Computed values

| compound | case | functional | remark | calculated minimum direct band gap [eV] |
|---|---|---|---|---|
| ZrSnSe4 | 2D sheet | HSE06 | doubtful: the gap is so narrow that the bands may be crossed or inverted | 0.904 |